GFN1-xTB (tight binding) gives trigonal In5BN6 in P31m a shear modulus (Hill average) of 41.19 GPa, a Young's modulus (Hill average) of 108.5 GPa, an elastic constant C11 of 161.3 GPa, an elastic constant C12 of 74.06 GPa, an elastic constant C13 of 62.85 GPa and an elastic constant C33 of 168.9 GPa.
PET-OMAD-S (machine-learned potential) gives Al4P3Bi in Amm2 a shear modulus (Hill average) of 31.61 GPa, a Young's modulus (Hill average) of 82.02 GPa, a Poisson's ratio (Hill average) of 0.297, a longitudinal speed of sound in a polycrystal of 5.419 km/s, a transverse speed of sound in a polycrystal of 2.910 km/s and an elastic Debye temperature of 341.2 K.
PBE+D3(BJ) gives orthorhombic zirconium pentatelluride in Cmcm a shear modulus (Hill average) of 11.83 GPa, a Young's modulus (Hill average) of 30.93 GPa and a Poisson's ratio (Hill average) of 0.307. Experimentally, it has a Young's modulus of 110 GPa (orthorhombic, single crystal, 298 K, approximate value, flexural, vibrating reed).
MACE-MPA-0+D3(BJ) (machine-learned potential) gives tetragonal Si2CO2 in I-4m2 (remark: doubtful: it relaxed to a cell whose proportions differ from the given one's by over 8%) a shear modulus (Hill average) of 35.93 GPa, a Young's modulus (Hill average) of 93.37 GPa, an elastic constant C11 of 306.0 GPa, an elastic constant C12 of -9.12 GPa, an elastic constant C13 of 22.36 GPa and an elastic constant C33 of 95.45 GPa.
PBE gives rhombohedral ZnMg3O4 in R-3m a shear modulus (Hill average) of 108.5 GPa, a Young's modulus (Hill average) of 264.4 GPa and an energy relative to the C2/m structure of 3.65 meV/atom.
EAM (force field) gives PtNiCu2 in C2/m a shear modulus (Hill average) of 60.97 GPa, a Young's modulus (Hill average) of 164.2 GPa, a Poisson's ratio (Hill average) of 0.347, a longitudinal speed of sound in a polycrystal of 4.387 km/s, a transverse speed of sound in a polycrystal of 2.125 km/s and an elastic Debye temperature of 313.1 K.
MACE-MPA-0 (machine-learned potential) predicts that cubic Hf2SrBaO6 in Fm-3m has a shear modulus (Hill average) of 98.65 GPa, a Young's modulus (Hill average) of 246.1 GPa, an elastic constant C11 of 316.9 GPa, an elastic constant C12 of 84.76 GPa, an elastic constant C44 of 88.49 GPa and a Poisson's ratio (Hill average) of 0.247.
rVV10 predicts that hexagonal MoW3O8 in P-6m2 has a shear modulus (Hill average) of 59.29 GPa, a Young's modulus (Hill average) of 150.8 GPa, an elastic constant C11 of 490.9 GPa, an elastic constant C12 of 167.6 GPa and an elastic constant C13 of 14.42 GPa.